Relaxed structures from a DFT study of the reaction Ni(CO)4 → Ni(CO)3* + CO* (dissociative adsorption) on bare Co(0001)

They can include metastable forms and reference structures, such as a clean host or a free molecule. Learned potentials proposed many of the starting structures, and made any amorphous part.

A slab (C4Co64NiO4, net moment 113.5 μB), relaxed in r2SCAN+rVV10 with the first 32 atoms held:
73
Lattice="9.8533 0 0 -4.9267 8.5332 0 0 0 25" pbc="T T F"
Co 0 1.422 6
Co 2.463 1.422 6
Co 4.927 1.422 6
Co 7.39 1.422 6
Co -1.232 3.555 6
Co 1.232 3.555 6
Co 3.695 3.555 6
Co 6.158 3.555 6
Co -2.463 5.689 6
Co 0 5.689 6
Co 2.463 5.689 6
Co 4.927 5.689 6
Co -3.695 7.822 6
Co -1.232 7.822 6
Co 1.232 7.822 6
Co 3.695 7.822 6
Co 1.232 0.711 8.001
Co 3.695 0.711 8.001
Co 6.158 0.711 8.001
Co 8.622 0.711 8.001
Co 0 2.844 8.001
Co 2.463 2.844 8.001
Co 4.927 2.844 8.001
Co 7.39 2.844 8.001
Co -1.232 4.978 8.001
Co 1.232 4.978 8.001
Co 3.695 4.978 8.001
Co 6.158 4.978 8.001
Co -2.463 7.111 8.001
Co 0 7.111 8.001
Co 2.463 7.111 8.001
Co 4.927 7.111 8.001
Co -0.003 1.418 10.041
Co 1.224 3.547 10.041
Co -3.705 7.813 10.033
Co 1.239 7.812 10.042
Co 2.478 1.413 10.056
Co 4.923 1.408 10.054
Co 7.394 1.431 10.061
Co -1.244 3.571 10.105
Co 3.693 3.568 10.051
Co 6.166 3.554 10.059
Co -2.47 5.69 10.084
Co -0.021 5.679 10.057
Co 2.468 5.676 10.062
Co 4.924 5.689 10.112
Co -1.23 7.835 10.054
Co 3.708 7.807 10.068
Co 1.208 0.721 11.943
Co 2.442 2.842 11.949
Co 4.907 2.817 11.932
Co 6.176 0.693 11.956
Co 8.64 0.679 11.967
Co 0.016 2.843 11.972
Co 7.385 2.801 12.042
Co 3.65 4.948 12.047
Co 1.194 4.975 11.955
Co 0.019 7.08 11.96
Co 2.465 7.113 11.962
Co -2.444 7.191 11.968
Co 3.709 0.739 12.054
Co 6.143 4.914 12.075
Co -1.262 4.983 12.141
Co 4.957 7.087 12.119
C -2.376 4.276 13.549
C 4.959 5.723 13.526
C -2.01 7.778 13.685
Ni -3.003 6.141 14.004
O 4.094 5.235 14.221
O 3.434 0.096 14.335
O 7.474 3.34 14.31
C -3.037 6.108 15.778
O -3.066 6.084 16.914

A slab (C4Co64NiO4, net moment 113.7 μB), relaxed in r2SCAN+rVV10 with the first 32 atoms held:
73
Lattice="9.8533 0 0 -4.9267 8.5332 0 0 0 25" pbc="T T F"
Co 0 1.422 6
Co 2.463 1.422 6
Co 4.927 1.422 6
Co 7.39 1.422 6
Co -1.232 3.555 6
Co 1.232 3.555 6
Co 3.695 3.555 6
Co 6.158 3.555 6
Co -2.463 5.689 6
Co 0 5.689 6
Co 2.463 5.689 6
Co 4.927 5.689 6
Co -3.695 7.822 6
Co -1.232 7.822 6
Co 1.232 7.822 6
Co 3.695 7.822 6
Co 1.232 0.711 8.001
Co 3.695 0.711 8.001
Co 6.158 0.711 8.001
Co 8.622 0.711 8.001
Co 0 2.844 8.001
Co 2.463 2.844 8.001
Co 4.927 2.844 8.001
Co 7.39 2.844 8.001
Co -1.232 4.978 8.001
Co 1.232 4.978 8.001
Co 3.695 4.978 8.001
Co 6.158 4.978 8.001
Co -2.463 7.111 8.001
Co 0 7.111 8.001
Co 2.463 7.111 8.001
Co 4.927 7.111 8.001
Co 1.228 3.555 10.049
Co -0.006 5.692 10.049
Co 2.461 5.693 10.048
Co 0.005 1.416 10.07
Co 2.449 1.416 10.072
Co 4.917 1.423 10.055
Co 7.39 1.422 10.054
Co -1.236 3.558 10.057
Co 3.69 3.558 10.057
Co 6.154 3.564 10.054
Co -2.471 5.704 10.071
Co 4.924 5.705 10.073
Co -3.701 7.825 10.116
Co -1.25 7.822 10.071
Co 1.227 7.825 10.055
Co 3.704 7.821 10.071
Co 1.229 4.98 11.947
Co 3.696 0.715 11.976
Co 6.155 0.718 11.972
Co 8.615 0.715 11.974
Co 4.927 2.844 11.974
Co 7.381 2.843 11.972
Co -0.009 2.861 11.974
Co 2.466 2.861 11.978
Co -1.224 4.967 11.975
Co 3.681 4.968 11.978
Co 6.154 4.975 11.974
Co 0.013 7.111 11.972
Co 2.444 7.111 11.973
Co 1.229 0.766 12.104
Co -2.419 7.085 12.101
Co 4.877 7.087 12.107
C 1.241 1.321 13.846
C -1.968 6.775 13.851
C 4.423 6.798 13.858
Ni -3.69 7.825 14.071
O 1.251 2.126 14.696
O -1.285 6.334 14.695
O 3.737 6.379 14.71
C -3.685 7.837 15.841
O -3.684 7.846 16.977

A slab (C4Co64NiO4, net moment 114.5 μB), relaxed in r2SCAN+rVV10 with the first 32 atoms held:
73
Lattice="9.8533 0 0 -4.9267 8.5332 0 0 0 25" pbc="T T F"
Co 0 1.422 6
Co 2.463 1.422 6
Co 4.927 1.422 6
Co 7.39 1.422 6
Co -1.232 3.556 6
Co 1.232 3.556 6
Co 3.695 3.556 6
Co 6.158 3.556 6
Co -2.463 5.689 6
Co 0 5.689 6
Co 2.463 5.689 6
Co 4.927 5.689 6
Co -3.695 7.822 6
Co -1.232 7.822 6
Co 1.232 7.822 6
Co 3.695 7.822 6
Co 1.232 0.711 8.001
Co 3.695 0.711 8.001
Co 6.158 0.711 8.001
Co 8.622 0.711 8.001
Co 0 2.844 8.001
Co 2.463 2.844 8.001
Co 4.927 2.844 8.001
Co 7.39 2.844 8.001
Co -1.232 4.978 8.001
Co 1.232 4.978 8.001
Co 3.695 4.978 8.001
Co 6.158 4.978 8.001
Co -2.463 7.111 8.001
Co 0 7.111 8.001
Co 2.463 7.111 8.001
Co 4.927 7.111 8.001
Co -0.004 1.425 10.06
Co 2.46 1.425 10.062
Co 4.922 1.424 10.064
Co 7.386 1.425 10.062
Co -1.236 3.559 10.063
Co 1.227 3.558 10.061
Co 3.691 3.558 10.061
Co 6.154 3.558 10.06
Co -2.466 5.694 10.068
Co -0.005 5.691 10.062
Co 2.459 5.691 10.061
Co 4.922 5.692 10.062
Co -3.698 7.822 10.068
Co -1.239 7.825 10.068
Co 1.227 7.825 10.06
Co 3.691 7.824 10.063
Co 1.228 0.716 11.983
Co 3.693 0.715 11.99
Co 6.156 0.713 11.986
Co 8.617 0.714 11.985
Co -0.002 2.844 11.986
Co 2.458 2.848 11.985
Co 4.925 2.849 11.986
Co 7.386 2.845 11.985
Co -1.234 4.977 11.99
Co 1.231 4.981 11.985
Co 3.691 4.977 11.985
Co 6.153 4.978 11.983
Co -2.467 7.113 12.006
Co -0.001 7.112 11.983
Co 2.457 7.113 11.986
Co 4.92 7.113 11.99
O 3.901 1.016 15.164
O -1.096 4.64 15.165
O 4.537 7.155 15.163
C 3.329 0.06 15.405
C -1.641 5.611 15.403
C 5.651 7.14 15.402
Ni -2.481 7.114 15.92
C -2.48 7.113 17.716
O -2.478 7.114 18.854

A slab (C4Co64NiO4, net moment 113.8 μB), relaxed in r2SCAN+rVV10 with the first 32 atoms held:
73
Lattice="9.8533 0 0 -4.9267 8.5332 0 0 0 25" pbc="T T F"
Co 0 1.422 6
Co 2.463 1.422 6
Co 4.927 1.422 6
Co 7.39 1.422 6
Co -1.232 3.555 6
Co 1.232 3.555 6
Co 3.695 3.555 6
Co 6.158 3.555 6
Co -2.463 5.689 6
Co 0 5.689 6
Co 2.463 5.689 6
Co 4.927 5.689 6
Co -3.695 7.822 6
Co -1.232 7.822 6
Co 1.232 7.822 6
Co 3.695 7.822 6
Co 1.232 0.711 8.001
Co 3.695 0.711 8.001
Co 6.158 0.711 8.001
Co 8.622 0.711 8.001
Co 0 2.844 8.001
Co 2.463 2.844 8.001
Co 4.927 2.844 8.001
Co 7.39 2.844 8.001
Co -1.232 4.978 8.001
Co 1.232 4.978 8.001
Co 3.695 4.978 8.001
Co 6.158 4.978 8.001
Co -2.463 7.111 8.001
Co 0 7.111 8.001
Co 2.463 7.111 8.001
Co 4.927 7.111 8.001
Co 0.004 1.411 10.048
Co 7.389 1.422 10.044
Co 6.154 3.556 10.039
Co 2.46 1.433 10.092
Co 4.917 1.424 10.053
Co 1.236 3.547 10.053
Co -1.239 3.563 10.064
Co 3.677 3.561 10.075
Co -2.458 5.686 10.06
Co -0.018 5.681 10.053
Co 2.463 5.698 10.064
Co 4.919 5.702 10.07
Co -3.705 7.827 10.07
Co -1.241 7.832 10.051
Co 1.232 7.815 10.056
Co 3.692 7.818 10.087
Co -0.02 2.841 11.943
Co 1.22 4.987 11.935
Co 6.134 4.961 11.949
Co 3.706 0.696 12.005
Co 6.151 0.702 11.966
Co 8.617 0.719 11.972
Co 7.37 2.825 11.963
Co 2.461 2.886 12.047
Co 4.923 2.85 11.96
Co -1.219 4.966 12.048
Co -2.476 7.075 12.017
Co 0.011 7.125 11.954
Co 1.219 0.731 12.077
Co 3.695 4.995 12.057
Co 2.465 7.111 12.071
Co 4.926 7.121 12.115
C 3.671 6.415 13.459
C 1.783 1.469 13.707
C -2.047 6.451 13.716
Ni -2.849 8.158 14.047
O 2 2.499 14.276
O -1.544 5.55 14.314
O 3.672 6.381 14.637
C -2.811 8.188 15.806
O -2.798 8.201 16.944

A slab (C4Co64NiO4, net moment 113.8 μB), relaxed in r2SCAN+rVV10 with the first 32 atoms held:
73
Lattice="9.8533 0 0 -4.9267 8.5332 0 0 0 25" pbc="T T F"
Co 0 1.422 6
Co 2.463 1.422 6
Co 4.927 1.422 6
Co 7.39 1.422 6
Co -1.232 3.555 6
Co 1.232 3.555 6
Co 3.695 3.555 6
Co 6.158 3.555 6
Co -2.463 5.689 6
Co 0 5.689 6
Co 2.463 5.689 6
Co 4.927 5.689 6
Co -3.695 7.822 6
Co -1.232 7.822 6
Co 1.232 7.822 6
Co 3.695 7.822 6
Co 1.232 0.711 8.001
Co 3.695 0.711 8.001
Co 6.158 0.711 8.001
Co 8.622 0.711 8.001
Co 0 2.844 8.001
Co 2.463 2.844 8.001
Co 4.927 2.844 8.001
Co 7.39 2.844 8.001
Co -1.232 4.978 8.001
Co 1.232 4.978 8.001
Co 3.695 4.978 8.001
Co 6.158 4.978 8.001
Co -2.463 7.111 8.001
Co 0 7.111 8.001
Co 2.463 7.111 8.001
Co 4.927 7.111 8.001
Co 0.004 1.411 10.049
Co 7.389 1.421 10.044
Co 6.154 3.555 10.039
Co 2.461 1.434 10.092
Co 4.918 1.424 10.053
Co 1.236 3.548 10.054
Co -1.238 3.563 10.064
Co 3.676 3.563 10.075
Co -2.458 5.686 10.06
Co -0.017 5.681 10.052
Co 2.464 5.698 10.065
Co 4.92 5.702 10.07
Co -3.704 7.827 10.068
Co -1.239 7.833 10.052
Co 1.233 7.815 10.057
Co 3.694 7.818 10.087
Co -0.019 2.84 11.943
Co 1.22 4.988 11.934
Co 6.134 4.961 11.949
Co 3.707 0.696 12.006
Co 6.152 0.702 11.967
Co 8.618 0.719 11.972
Co 7.37 2.825 11.962
Co 2.461 2.887 12.048
Co 4.922 2.85 11.959
Co -1.22 4.965 12.047
Co -2.479 7.074 12.014
Co 0.011 7.126 11.955
Co 1.22 0.729 12.076
Co 3.696 4.996 12.057
Co 2.465 7.113 12.071
Co 4.926 7.121 12.117
C 3.664 6.418 13.461
C 1.795 1.474 13.7
C -2.043 6.45 13.71
Ni -2.82 8.168 14.045
O 2.005 2.511 14.262
O -1.545 5.541 14.304
O 3.671 6.378 14.639
C -2.75 8.208 15.803
O -2.714 8.23 16.94

A slab (C4Co64NiO4, net moment 113.5 μB), relaxed in r2SCAN+rVV10 with the first 32 atoms held:
73
Lattice="9.8533 0 0 -4.9267 8.5332 0 0 0 25" pbc="T T F"
Co 0 1.422 6
Co 2.463 1.422 6
Co 4.927 1.422 6
Co 7.39 1.422 6
Co -1.232 3.555 6
Co 1.232 3.555 6
Co 3.695 3.555 6
Co 6.158 3.555 6
Co -2.463 5.689 6
Co 0 5.689 6
Co 2.463 5.689 6
Co 4.927 5.689 6
Co -3.695 7.822 6
Co -1.232 7.822 6
Co 1.232 7.822 6
Co 3.695 7.822 6
Co 1.232 0.711 8.001
Co 3.695 0.711 8.001
Co 6.158 0.711 8.001
Co 8.622 0.711 8.001
Co 0 2.844 8.001
Co 2.463 2.844 8.001
Co 4.927 2.844 8.001
Co 7.39 2.844 8.001
Co -1.232 4.978 8.001
Co 1.232 4.978 8.001
Co 3.695 4.978 8.001
Co 6.158 4.978 8.001
Co -2.463 7.111 8.001
Co 0 7.111 8.001
Co 2.463 7.111 8.001
Co 4.927 7.111 8.001
Co -3.697 7.826 10.05
Co -0.001 1.423 10.055
Co 2.463 1.425 10.068
Co 4.924 1.424 10.056
Co 7.384 1.427 10.053
Co -1.232 3.562 10.05
Co 1.232 3.557 10.068
Co 3.683 3.55 10.058
Co 6.154 3.569 10.066
Co -2.483 5.686 10.072
Co -0.009 5.705 10.07
Co 2.459 5.693 10.053
Co 4.933 5.684 10.061
Co -1.234 7.822 10.083
Co 1.217 7.824 10.072
Co 3.688 7.822 10.05
Co 1.213 0.689 11.976
Co 6.152 0.709 11.981
Co 8.618 0.709 11.973
Co 3.697 0.764 12.043
Co -0.02 2.838 11.966
Co 7.393 2.837 11.973
Co 2.453 2.861 12.016
Co 4.935 2.853 11.96
Co -1.251 4.975 11.973
Co 1.238 4.967 11.982
Co 3.691 4.983 11.955
Co -2.477 7.111 11.992
Co 2.472 7.119 11.967
Co 4.922 7.117 11.965
Co 6.147 4.976 12.115
Co 0.034 7.084 12.102
C 3.22 1.273 13.758
C 6.024 4.926 13.855
C 0.235 6.562 13.865
Ni -1.136 7.968 13.987
O 2.851 2.14 14.475
O 0.781 5.907 14.672
O 5.934 4.897 15.002
C -1.807 7.606 15.572
O -2.285 7.355 16.574

A slab (C4Co64NiO4, net moment 113.7 μB), relaxed in r2SCAN+rVV10 with the first 32 atoms held:
73
Lattice="9.8533 0 0 -4.9267 8.5332 0 0 0 25" pbc="T T F"
Co 0 1.422 6
Co 2.463 1.422 6
Co 4.927 1.422 6
Co 7.39 1.422 6
Co -1.232 3.556 6
Co 1.232 3.556 6
Co 3.695 3.556 6
Co 6.158 3.556 6
Co -2.463 5.689 6
Co 0 5.689 6
Co 2.463 5.689 6
Co 4.927 5.689 6
Co -3.695 7.822 6
Co -1.232 7.822 6
Co 1.232 7.822 6
Co 3.695 7.822 6
Co 1.232 0.711 8.001
Co 3.695 0.711 8.001
Co 6.158 0.711 8.001
Co 8.622 0.711 8.001
Co 0 2.844 8.001
Co 2.463 2.844 8.001
Co 4.927 2.844 8.001
Co 7.39 2.844 8.001
Co -1.232 4.978 8.001
Co 1.232 4.978 8.001
Co 3.695 4.978 8.001
Co 6.158 4.978 8.001
Co -2.463 7.111 8.001
Co 0 7.111 8.001
Co 2.463 7.111 8.001
Co 4.927 7.111 8.001
Co 1.231 3.556 10.046
Co 3.696 3.559 10.047
Co 2.46 5.692 10.045
Co 4.93 5.693 10.049
Co 0 1.423 10.073
Co 2.465 1.419 10.081
Co 4.911 1.419 10.074
Co 7.392 1.424 10.067
Co -1.231 3.566 10.074
Co 6.152 3.553 10.055
Co -2.451 5.687 10.07
Co -0.015 5.689 10.066
Co -3.691 7.824 10.056
Co -1.238 7.839 10.072
Co 1.225 7.823 10.052
Co 3.695 7.832 10.063
Co 1.189 0.68 12.047
Co 6.165 0.708 11.979
Co 8.599 0.707 12.02
Co 0.021 2.864 11.978
Co 2.467 2.873 11.974
Co 4.916 2.866 11.977
Co 7.377 2.856 11.972
Co 1.245 4.983 11.966
Co 3.692 4.981 11.967
Co 6.151 4.981 11.977
Co -2.469 7.117 11.973
Co 0.003 7.102 11.966
Co 2.461 7.106 11.961
Co 4.922 7.093 11.964
Co 3.734 0.693 12.111
Co -1.228 4.976 12.113
C 0.508 0.915 13.757
C 4.239 0.731 13.878
C -1.123 4.91 13.853
Ni 2.369 1.408 13.96
O -0.414 0.818 14.491
O 4.999 0.518 14.744
O -1.047 4.864 15
C 2.386 2.357 15.442
O 2.389 3.041 16.353
